DFT results

reaction Rh(cyclo[CH2CH2CHCHCH2CHCHCH])(Cp)* → Rh(Cp)* + cyclo[CH2CH2CHCHCH2CHCHCH]* on Rh(211) by rev-vdW-DF2 → transition-state Rh–C bond length for the bond being broken 2.26 Å, ν_imag of the transition state (magnitude, slab frozen) 275 cm⁻¹, Q_ads^TS (Bader, net) -0.26 e, zero-point energy contribution to the forward activation barrier -0.03 eV